First-principles data

* Cd$_{2}$MgS$_{3}$ (Immm): AM05 energy of formation -0.8 eV per atom
* OTi$_{2}$Zr (Imma): SevenNet-l3i5 (machine-learned potential) (remark: doubtful: the cells may differ in a second way, such as a distortion that only some of them made, so their differences needn't come from the stated change) energy of formation -1.4 eV per atom
* GaTaV (Imma): MACE-MPA-0 (machine-learned potential) energy of formation -0.2 eV per atom
* Hf5In (P4/mmm): DFT (LDA) energy of formation 0.0 eV per atom
* Al$_{2}$GeMgN$_{4}$ (I-42m): DFT-r2SCAN energy of formation -1.2 eV per atom
* PbZr$_{3}$ (Cmcm): SevenNet-0 (machine-learned potential) (remark: doubtful) energy of formation -0.1 eV per atom
* CMoNTi (I-4m2): BLYP (remark: doubtful: it includes the strain energy of another functional's geometry) energy of formation -0.7 eV per atom
* Fr2Li2ZnCuPo4 (C222): BLYP (remark: doubtful: it includes the strain energy of another functional's geometry) energy of formation -0.7 eV per atom
* MnPbPd$_{2}$ (Fm-3m): optPBE-vdW energy of formation -0.1 eV per atom
* LiSnZn (F-43m): SCAN+rVV10 energy of formation 0.0 eV per atom
* C$_{5}$Ge$_{3}$Ti$_{2}$ (R3m): DFT (LDA) (remark: doubtful: it includes the strain energy of another functional's geometry) energy of formation 0.2 eV per atom
* CGe$_{3}$NbSi$_{3}$ (Amm2): DFT (LDA) (remark: doubtful: it includes the strain energy of another functional's geometry) energy of formation 0.2 eV per atom
* CCaFLiO$_{3}$ (P-6m2): SevenNet-0 (machine-learned potential) energy of formation -2.3 eV per atom
* BaVAsO6 (P312): DFT-PBEsol energy of formation -2.2 eV per atom
* Cu2HgTiS4 (I-42m): N12 energy of formation -0.5 eV per atom
* Cd$_{2}$Cs$_{2}$S$_{4}$Sr (C2/m): SevenNet-l3i5 (machine-learned potential) energy of formation -1.2 eV per atom
* SeSn$_{2}$Te (R-3m): DFT-HSE06 energy of formation -0.3 eV per atom
* LiNaS$_{4}$Ta$_{2}$ (P-3m1): optB88-vdW energy of formation -1.5 eV per atom
* MgPb$_{2}$S$_{5}$Sn$_{2}$ (R3m): DFT-HSE06 energy of formation -0.6 eV per atom
* LiBaScP2 (I-4m2): MACE-MPA-0 (machine-learned potential) energy of formation -1.1 eV per atom
* Hf2IrPd (I4/mmm): DFT-PBEsol energy of formation -0.8 eV per atom
* GaIn$_{3}$Te$_{4}$ (R3m): TPSS (remark: doubtful: it includes the strain energy of another functional's geometry) energy of formation -0.3 eV per atom
* CuGaPd$_{2}$ (Fm-3m): DFT-PBEsol energy of formation -0.5 eV per atom
* B$_{2}$PSb (Pmc2$_{1}$): DFT-r2SCAN energy of formation 0.0 eV per atom